Calculated properties

monoclinic HfO2, Sn atom occupying a Hf lattice site paired with the Li interstitial, net spin 1 μB at charge 0 and 0 μB at charge -1, in a metastable form at charge 0 by DD-r2SCAN (remark: one charge is never the lowest (negative U); the host also self-traps holes; such values missed their lab check) → photon energy of vertical emission on hole capture at charge -1, if radiative 3.32 eV, Franck-Condon photoionization energy for hole release from charge 0 5.75 eV
beta-Ga2O3 in C2/m, monoclinic, N atom occupying an O lattice site paired with an O vacancy, on the O site with 3 Ga neighbours at a mean 1.91 Å and the O site with 4 Ga neighbours at a mean 2.01 Å, net spin 0 μB at charge +1 and 1 μB at charge 0, in a metastable form at charge +1 by HISS (remark: one charge is never the lowest (negative U); the host also self-traps holes; such values missed their lab check) → photon energy of vertical emission on hole capture at charge 0, if radiative 2.22 eV
4H-SiC, O atom occupying a C lattice site paired with a Sc atom occupying a Si lattice site, on the hexagonal site of C and the quasi-cubic site of Si, net spin 1 μB at charge 0 and 0 μB at charge -1 by DD-r2SCAN (remark: such values missed their lab check) → vertical emission energy for radiative capture of an electron by the defect in charge state 0 0.13 eV, vertical excitation energy from the defect level to the CBM, initial charge state -1 1.35 eV, photon energy of vertical emission on hole capture at charge -1, if radiative 2.15 eV, Franck-Condon photoionization energy for hole release from charge 0 3.37 eV